| compound | space group | case | method | remark | result |
|---|---|---|---|---|---|
| orthorhombic Se4 Sn1 Ti1 | Pmn2₁ | atomically thin sheet, 1-layer slab | rev-vdW-DF2 | - | vacuum work function 6.0 eV |
| hexagonal Ca1 Cu5 | P6/mmm | - | r2SCAN | - | mean density of states in a window of roughly ±0.4 eV centred on E_F 0.388 states/eV per atom |
| trigonal Mo1 S1 Te3 V1 | P3m1 | neutral sulfur-on-molybdenum antisite defect (S_{Mo}), 24-atom cell, chemical potentials of the pure elements | r2SCAN+rVV10 | doubtful: it includes the strain energy of another functional's geometry | energy of formation 4.1 eV |
| rhombohedral C1 Si6 Sn1(11-20) | R3m | 3.7 Å thick film | PBEsol | - | ionization energy 4.7 eV |
| HfPtS4 | P2/m | sheet, 1 layer | PBE0@PBE | - | electron affinity χ 4.6 eV |
| monoclinic In1 O3 Sc1(1 0 0) | C2/m | 17.3 Å thick film | CHGNet 0.3.0+D3(BJ) (machine-learned potential) | - | specific surface energy 1.0 J/m2 |
| tetragonal Ge2 Hf1 O8 Zr1 | I-4 | - | PBE0@PBE | - | theoretical widest band gap in the vicinity of the Fermi level 6.648 eV; theoretical HOMO-LUMO gap 6.648 eV |
| orthorhombic N3 V1 W2 | Amm2 | - | r2SCAN+SOC | - | mean density of states in a window of roughly ±0.2 eV centred on E_F 0.499 states/eV per atom |
| monoclinic Al1 Ga2 In2 P5 | Cm | neutral phosphorus monovacancy (V_{P}) (next to 1 Al, 2 Ga and 1 In), calculated in a cell of 30 atoms | PBE | doubtful | cell spin magnetic moment 0.332 Bohr magnetons; highest spin moment of any atom 0.030 Bohr magnetons |
| trigonal Pt1 S1 Se1 | P3m1 | neutral platinum monovacancy (V_{Pt}) (next to 6 S), 36-atom cell, chemical potentials of the pure elements | r2SCAN+D3(BJ) | - | energy of formation 4.6 eV |
| trigonal Mo2 W1 | P-3m1 | tungsten-site chromium (Cr_{W}), with 11.1% chromium | r2SCAN | - | a-axis length 4.454 Å; cell length c 2.727 Å; average of the 8 shortest interatomic distances from the doping site 2.701 Å; relative variation of the volume per atom -1.125 % |
| orthorhombic Ca1 O6 Sr1 Ta1 V1 | Pmmm | - | PBE | - | mean density of states in a window of roughly ±0.4 eV centred on E_F 0.232 states/eV per atom; degree of spin polarisation around E_F 67.28 %; highest spin moment of any atom 1.652 Bohr magnetons |